Calculated properties

Task: estimate the r²SCAN+rVV10 result for a surface Si atom (bonded to 3 Si, and to B of the adsorbate; 1.2 Å below the adsorbate-free surface's top heavy atom) beside reacted BCl3 (split into BCl2 (on Si) and Cl (on Si)) on bare Si(111), with adatoms and rest atoms (2×2) (coverage 0.65 × 10¹⁴ cm⁻²) (remark: the real surface's full reconstruction is left out; other products may be lower).
Answer: length of the shortest silicon–silicon bond 2.38 Å, longest Si–Si bond 2.40 Å and surface–adsorbate Si–B bond length 2.01 Å